Simulation summary

crystal; system; functional; remark; result
freestanding (011)-oriented ZrO2 thin film 12 cation layers thick, cut from the ferroelectric orthorhombic Pca2_1 phase; polar c axis, 38 Å² surface cell with 3 H2O adsorbed per face and 1 H⁺ moved from the P+ face to the P− face; r2SCAN+rVV10; not checked against measurements; "cation-plane spacing d(7–8), numbered inwards from the face at the positive end of the polarisation 1.792 angstrom; cation-plane spacing d(8–9), numbered inwards from the face at the positive end of the polarisation 1.795 angstrom; cation-plane spacing d(9–10), numbered inwards from the face at the positive end of the polarisation 1.792 angstrom; cation-plane spacing d(10–11), numbered inwards from the face at the positive end of the polarisation 1.808 angstrom; cation-plane spacing d(11–12), numbered inwards from the face at the positive end of the polarisation 1.720 angstrom"
isolated neutral O–K diatomic system; zero of energy at infinitely separated atoms, lowest electronic state obtained; scalar-relativistic ωB97M-V; not checked against measurements; "interatomic potential energy U(r) at r = 0.8 Å 74.53 eV; interatomic potential energy U(r) at r = 0.9 Å 42.67 eV; interatomic potential energy U(r) at r = 1 Å 24.98 eV; interatomic potential energy U(r) at r = 1.1 Å 15.00 eV; interatomic potential energy U(r) at r = 1.2 Å 9.183 eV; interatomic potential energy U(r) at r = 1.3 Å 5.542 eV"